First-principles data

crystal, symmetry, functional, remark, magnetic moment [μB per atom]
K2Hf9N12, C2/m, DFT (r2SCAN), -, 0.00
Sr7MgBi4I4, Pc, r²SCAN+rVV10, -, 0.00
Ga36AsN35, Pm, DFT (r2SCAN), -, 0.00
CaTb3Y12N16, R3m, DFT (r2SCAN), 4f moments left out, 0.00
CdAl2S4, Pnma, HSE06+D3, -, 0.00
La2Y3Ge3, P63/mcm, DFT (r2SCAN), -, 0.00
La4CuAl3O12, P21/c, DFT (r2SCAN), -, 0.00
Li2GeOSe2, Cmc21, DFT (r2SCAN), -, 0.00
Al3MoO6, R3, r²SCAN+U, -, 0.00
MgTi3Ta2C6, C2/m, DFT (r2SCAN), -, 0.00
Nb11Co10Au4Hg4Sn11, Amm2, r²SCAN+rVV10, -, 0.00
Co8Ge13Te11, P1, DFT (r2SCAN), -, 0.00
Pr3IrTe2, C2/m, DFT (r2SCAN), 4f moments left out, 0.00
K3RaSrBi3S8, R-3m, r²SCAN+rVV10, -, 0.00
Cs2HfS4, Pbca, r²SCAN+rVV10, -, 0.00
Ta3W2Au2, I4/mmm, DFT (r2SCAN), -, 0.00